Computed values

According to r2SCAN+rVV10, the etch step (*Si)SiH3 → *SiH + SiH2(g) (SiH2 leaving; once the site has reacted with 2 H2) on Si(100)-(2×1), with one H on each dimer atom (1.18 nm² cell) (remark: this method missed its lab check on barriers; a lower path may exist; the products lie above the transition state; the saddle covers only part of the step) has an activation energy Ea of 1.66 eV and an overall reaction barrier, taken as the greatest climb from any state to a later one on the energy profile including desorption of 2.81 eV.

According to ωB97M-V//r2SCAN+rVV10, the etch step (*CH2)(*O)2SiF + CH3F(g) → (*O)2SiF2 + *CH2(CH3) (CH3F breaking the Si-C back bond; CH2 in place of one of the site's O neighbours) on α-cristobalite SiO2(101) with 4.9 Q3 silanols per nm² (1.63 nm² cell) (remark: r2SCAN+rVV10 missed its lab check on barriers) has an activation energy Ea, referenced to the adsorbed state of 3.47 eV and an energy of the TS referenced to the separated reactants of 3.13 eV.